1. AgAl3, (11-20)-cut slab, ca. 10 Å thick, outermost silver exchanged for zinc: GGA-PBEsol theoretical band gap Eg 0.00 eV
2. K, (0001)-cut slab, ca. 8 Å thick, outermost potassium exchanged for sodium: GGA-PBE theoretical band gap Eg 0.00 eV